- In2AlF9 (P321, trigonal): r2SCAN atomic volume 15 Å3/atom
- Mn2Pd3Ge (C2/m): r2SCAN atomic volume 15 Å3/atom